1. amorphous In-Ga-Zn oxide (In:Ga:Zn = 3:1:1), O atom (bonded to 4 In; 2.84 Å from the defect) at interstitial H (charge -1; as H on metal; nearest metals In at 2.0 Å, In at 2.0 Å, In at 2.8 Å, In at 2.9 Å and In at 3.0 Å): HSE06 on r2SCAN geometries (remark: such values missed their lab check; a learned potential made the glass; usually not the lowest form at this charge; includes a lasting rearrangement of the glass) oxygen-17 quadrupolar coupling C_Q 2.44 MHz
2. amorphous In-Ga-O with In:Ga = 1:5, O atom (bonded to 2 In and 1 Ga at 1.91 to 2.09 Å), melt-quench model no. 2, without defects: r2SCAN with semicore states (remark: such values missed their lab check; a learned potential made the glass) oxygen-17 quadrupolar coupling C_Q 5.41 MHz
3. In2O3 with an amorphous structure, O atom (neighbours In at 2.15 Å (which has 6 O), In at 2.18 Å (5 O), In at 2.24 Å (4 O), In at 2.42 Å (5 O); 2.91 Å from the defect) at an O vacancy holding one H (charge +1; as H on metal; the missing O was bonded to 3 In; nearest metals In at 1.9 Å, In at 2.0 Å, In at 2.9 Å, In at 3.6 Å and In at 3.7 Å): LAK on r2SCAN geometries (remark: such values missed their lab check; a learned potential made the glass; the sign means little, as η is near 1) oxygen-17 quadrupolar coupling C_Q -1.52 MHz, η (EFG) 0.97
4. amorphous In-Ga-Zn oxide (In:Ga:Zn = 1:1:4), O atom (bonded to 2 Ga and 1 Zn; 3.98 Å from the defect) at interstitial H (charge -1; as H on metal; nearest metals Zn at 1.7 Å, In at 1.9 Å, Zn at 2.5 Å, In at 2.9 Å and Zn at 3.2 Å): HSE06 on r2SCAN geometries (remark: such values missed their lab check; a learned potential made the glass; usually not the lowest form at this charge) oxygen-17 quadrupolar coupling C_Q 5.64 MHz
5. InGaZnO4 with an amorphous structure, O atom (bonded to 2 In and 1 Ga at 1.88 to 2.22 Å), melt-quench model no. 1, without defects: r²SCAN (remark: such values missed their lab check; a learned potential made the glass) oxygen-17 quadrupolar coupling C_Q 4.20 MHz, η (EFG) 0.58
6. amorphous In-Zn-O with In:Zn = 2:1, O atom (bonded to 3 In; 2.63 Å from the defect) at interstitial H (charge -1; as H on metal; nearest metals Zn at 1.6 Å, In at 2.1 Å, In at 3.1 Å, In at 3.6 Å and Zn at 3.6 Å): r²SCAN (remark: such values missed their lab check; a learned potential made the glass; usually not the lowest form at this charge) oxygen-17 quadrupolar coupling C_Q 4.16 MHz, η (EFG) 0.64
7. amorphous In-Zn-O with In:Zn = 1:1, O atom (bonded to 1 In and 3 Zn; 3.05 Å from the defect) at an O vacancy holding one H (charge +1; as H on metal; the missing O was bonded to 1 In and 3 Zn; nearest metals Zn at 1.7 Å, In at 2.2 Å, Zn at 2.4 Å, Zn at 2.5 Å and In at 3.3 Å): r²SCAN (remark: such values missed their lab check; a learned potential made the glass) oxygen-17 quadrupolar coupling C_Q -2.40 MHz, η (EFG) 0.82
8. amorphous In-Ga oxide (In:Ga = 3:1), O atom (bonded to 3 In and 1 Ga at 1.82 to 2.28 Å), defect-free, quenched sample 2: HSE06 on r2SCAN geometries (remark: such values missed their lab check; a learned potential made the glass) oxygen-17 quadrupolar coupling C_Q 2.92 MHz
9. amorphous indium gallium zinc oxide with an atomic ratio of In:Ga:Zn = 4:2:3, O atom (bonded to 2 In and 1 Zn; to 3 In and 1 Zn without the defect; 2.54 Å from the defect) at an O vacancy holding one H (charge +1; as H on metal; the missing O was bonded to 1 In, 1 Ga and 2 Zn; nearest metals Ga at 1.7 Å, Zn at 2.1 Å, In at 2.5 Å, Zn at 2.8 Å and Zn at 3.5 Å): HSE06 on r2SCAN geometries (remark: such values missed their lab check; a learned potential made the glass) oxygen-17 quadrupolar coupling C_Q 5.05 MHz
10. amorphous indium gallium zinc oxide with an atomic ratio of In:Ga:Zn = 1:3:6, O atom (bonded to 1 In and 3 Zn; 3.41 Å from the defect) at interstitial H (charge -1; as H on metal; nearest metals Zn at 1.7 Å, In at 1.8 Å, In at 2.7 Å, Zn at 3.3 Å and In at 3.4 Å): LAK on r2SCAN geometries (remark: such values missed their lab check; a learned potential made the glass; usually not the lowest form at this charge) oxygen-17 quadrupolar coupling C_Q -1.84 MHz
11. amorphous indium gallium zinc oxide with an atomic ratio of In:Ga:Zn = 3:2:1, O atom (bonded to 1 In and 2 Ga at 1.86 to 2.13 Å), melt-quench model no. 2, without defects: r2SCAN with semicore states (remark: such values missed their lab check; a learned potential made the glass) oxygen-17 quadrupolar coupling C_Q 6.30 MHz
12. amorphous In-Ga-O with In:Ga = 2:1, O atom (bonded to 2 In and 1 Ga; 3.26 Å from the defect) at an O vacancy (charge 0; the missing O was bonded to 2 In and 1 Ga; nearest metals In at 1.5 Å, In at 1.8 Å, Ga at 1.9 Å, Ga at 3.5 Å and In at 3.6 Å): HSE06 on r2SCAN geometries (remark: such values missed their lab check; a learned potential made the glass) oxygen-17 quadrupolar coupling C_Q 4.69 MHz